Computed values

We ran GGA-PBEsol on trigonal ZnSiCS (P3m1, No. 156) (on the lattice of CdSiCS) and found that its lowest optical-branch frequency at the BZ center (negative for an imaginary mode) is 130.4 cm-1.
We ran GGA-PBE on monoclinic LaSbO₃ (P2₁/m, No. 11) (on the lattice of LaAsO3) and found that its lowest optical-branch frequency at the BZ center (negative for an imaginary mode) is -58.26 cm-1.
We ran GGA-PBEsol on orthorhombic Li₂PdO₂ (Immm, No. 71) and found that its lowest optical-branch frequency at the BZ center (negative for an imaginary mode) is 224.6 cm-1 and its mean high-frequency relative permittivity is 5.475.
We ran GGA-PBE on orthorhombic MgCdZn₂O₄ (Amm2, No. 38) (+1.2% biaxial strain in the (001) plane) and found that its lowest optical-branch frequency at the BZ center (negative for an imaginary mode) is 56.50 cm-1.